* tetragonal Mg2 Si2 Y1 [P4/mmm, No. 123], neutral Mg vacancy (VMg) (site 2 of 2), 30-atom cell, from the pure elements: DFT-r2SCAN formation energy 0.83 eV
* trigonal Pb2 Se2 Sn1 Te1 [P3̄m1, No. 164], neutral Se vacancy (VSe), 24-atom cell, from the pure elements: DFT-HSE06 (remark: doubtful: it includes the strain energy of another functional's geometry) formation energy 2.34 eV
* tetragonal Al2 Au2 Y1 [I4/mmm, No. 139], neutral interstitial O atom (Oᵢ), 25-atom cell, from the pure elements: MACE-MPA-0 (machine-learned potential) formation energy -2.86 eV
* triclinic S1 Se1 Zn2 [P1, No. 1], neutral antisite Zn on the Se sublattice (ZnSe) (site 2 of 3), 36-atom cell, from the pure elements: DFT-PBEsol formation energy 4.45 eV
* trigonal Al2 In3 N8 Sc3 [P3m1, No. 156], neutral In vacancy (VIn), 32-atom cell, from the pure elements: r2SCAN+rVV10 formation energy 6.24 eV
* tetragonal Mg1 O3 Zn2 [I4̄m2, No. 119], neutral O vacancy (VO) (next to 2 Mg and 2 Zn), 30-atom cell, from the pure elements: DFT-r2SCAN formation energy 5.21 eV
* tetragonal Mo3 W5 [P4/mmm, No. 123], neutral W vacancy (VW) (site 2 of 3), 32-atom cell, Mo-rich: DFT-PBEsol formation energy 3.41 eV
* tetragonal Hf1 Sb1 Y1 [P4/nmm, No. 129], neutral interstitial H atom (Hᵢ), 24-atom cell, from the pure elements: MS-B86bl (remark: doubtful: it includes the strain energy of another functional's geometry) formation energy -0.58 eV